Simulation summary

C₁₆H₁₈ClNO (P1̄, triclinic) by r2SCAN+rVV10 -> V_zz at the O nucleus -11.9 ×10²¹ V/m², (V_xx − V_yy)/V_zz at the O site 0.49, magnitude of the O quadrupole coupling constant 7.38 MHz, max. NQR freq. (O) 2.12 MHz, V_zz at the N nucleus -6.90 ×10²¹ V/m², (V_xx − V_yy)/V_zz at the N site 0.27
RbCuO2 (Cmcm) by r2SCAN -> energy spacing of the two uppermost valence bands 0.02 eV
C18H14Cl4CuN4O10 (P-1) by HSE06 -> calculated min. direct gap 2.10 eV
AlZn₆AgBa₂ (C2/m, monoclinic) by r2SCAN -> modulus of rigidity (G) 18.1 GPa, Young's modulus E 48.2 GPa, Poisson's ratio ν 0.33, density 5.75 g/cc, incompressibility K 47.8 GPa, universal elastic anisotropy (A_U) 8.5
PuTe₂ (plutonium ditelluride) (P4/nmm, tetragonal) by HSE06 -> calculated band gap 0.00 eV
Ca4Ag3Ge (R-3m) by r2SCAN -> elastic constant C11 80.7 GPa, elastic constant C12 28.5 GPa, elastic constant C13 23.3 GPa, elastic constant C33 79.2 GPa, elastic constant C44 21.8 GPa, elastic constant C14 -4.8 GPa
ZnAg₁₂Mg₃ (P4/mmm, tetragonal) by r2SCAN -> ⟨V_Bader⟩(Mg) 6.2 Å^3, ⟨V_Bader⟩(Ag) 20.3 Å^3, ⟨V_Bader⟩(Zn) 14.0 Å^3
ZrCdK₂Se₄ (P2/m, monoclinic) by r2SCAN+rVV10 -> energy spacing of the two uppermost valence bands 0.74 eV
ScLa₃Sb₅ (P6₃/mcm, hexagonal) by r2SCAN+rVV10 -> La 5d orbital occupancy per atom 2.1, La 4f orbital occupancy per atom 0.2, occupied La 4f band center relative to the Fermi level -1.23 eV, Sc 3d orbital occupancy per atom 1.9, occupied Sc 3d band center relative to the Fermi level -1.86 eV, Sb 5s orbital occupancy per atom 1.6
HfZnBa₂S₅ (Cmc2₁, orthorhombic) by r2SCAN+rVV10 -> ⟨V_Bader⟩(Ba) 25.4 Å^3, ⟨V_Bader⟩(Zn) 13.4 Å^3, ⟨V_Bader⟩(Hf) 12.6 Å^3, ⟨V_Bader⟩(S) 28.9 Å^3
SmP₅O₁₄ (P2₁/c, monoclinic) by r2SCAN -> energy spacing of the two uppermost valence bands 0.00 eV
YScAl4 (F-43m) by r2SCAN -> modulus of rigidity (G) 69.8 GPa, Young's modulus E 166 GPa, Poisson's ratio ν 0.19, density 3.50 g/cc, incompressibility K 89.7 GPa, universal elastic anisotropy (A_U) 0.03